DFT results

According to PET-MAD-S 1.6 (machine-learned potential), a substitutional Ga impurity at the Sn site (GaSn) (next to 3 S and 3 Se) in Pb₃Sn₃S₄Se₂ [P1̄] (1-in-9 replacement) has a ΔE_sub of 0.15 eV. According to r²SCAN+SOC, a substitutional B impurity at the C site (BC) (site 2 of 2) in TiMoC [R3m] (1-in-8 replacement) (remark: doubtful: it includes the strain energy of another functional's geometry) has a ΔE_sub of 0.70 eV. At the r²SCAN+rVV10 level, Co substituting for Rh (5-fold site) in HfRh6Si4 [P-6m2] (1 in 18) shows a ΔE_sub of 0.95 eV. According to HSE06 hybrid DFT, a substitutional Cu impurity at the Sn site (CuSn) in PbSnS₂ [R3̄m] (1-in-8 replacement) has a ΔE_sub of 0.57 eV. At the SCAN+rVV10 level, a substitutional As impurity at the Te site (AsTe) (next to 4 Ag and 2 Sb) in Ag₃SbTe₄ [C2/m] (1-in-12 replacement) (remark: doubtful: it includes the strain energy of another functional's geometry) shows a ΔE_sub of 0.60 eV. At the SevenNet-0 (machine-learned potential) level, V substituting for Mn in Hf2MnFeIr2Al2 [P-4m2] (1 in 4) shows a ΔE_sub of 0.20 eV. According to r2SCAN meta-GGA, a substitutional Gd impurity at the Ta site (GdTa) in wolframite-type GaTaO₄ (1-in-4 replacement) has a ΔE_sub of 4.64 eV. At the PET-OMAD-S (machine-learned potential) level, a substitutional In impurity at the Zn site (InZn) in ordered Mg₀.₅Zn₀.₅O [P3m1] (1-in-9 replacement) shows a ΔE_sub of 1.09 eV.